First-principles data

## CH3CH2CH3 adsorbed on Mo(321)
detailed balance with unit sticking on r2SCAN+rVV10//rev-vdW-DF2 results
remark: the same calculation in rev-vdW-DF2 missed its lab check on binding energies
log10 of the rate constant for desorption in s⁻¹ at 200 °C: 8.9
log10 of the rate constant for desorption in s⁻¹ at 300 °C: 10.1
log10 of the rate constant for desorption in s⁻¹ at 400 °C: 11.0